bare Cu(111) versus amorphous Si2N2O with 1.7 NH2, 3.4 OH and 3.4 NH per nm², initial uptake of tetrakis(tert-butoxo)hafnium with no inhibitor, gas-phase precursor at a pressure of 10 Pa / transition-state theory on r2SCAN+rVV10 (no better than guessing on published processes) (remark: this method missed its lab check on sticking probabilities; first steps on ideal surfaces, not a film's selectivity; one patch of a glass that a learned potential made; the limits are for a further step that takes 1 s or no time; the slab has a lower form; this approach missed its lab check on selectivity) / minimum log10 ratio of the uptake rate on Cu(111) to that on Si2N2O at 350 °C: -1.8 / upper limit of the common logarithm of the uptake rate on Cu(111) divided by that on Si2N2O, 350 °C: 1.9